Computed values

| formula | system | functional | remark | result |
|---|---|---|---|---|
| bare Mo(110) surface | reaction [C2H5O]* + Mo(cht)(CO)3 → [C2H5O]Mo(cht)(CO)2* + CO (Mo(cht)(CO)3 = tricarbonyl(cycloheptatriene)molybdenum) at a full inhibitor layer of ethanol (bound by EtOH → C2H5O* + ½ H2; 5.9 per nm²), less one molecule per cell,, 1.54 nm² periodic slab model | optB88-vdW//r2SCAN+rVV10 | not checked against measurements; the reference layer relaxed to a lower form; the separated products may be too high | ΔE, separated reactants → separated products 1.08 eV |
| the reaction NH3* + O* → NH2* + OH* on Ru(10-15) | - | r2SCAN+rVV10//rev-vdW-DF2 | not checked against measurements | energy change of the surface reaction, each species adsorbed on its own -0.21 eV |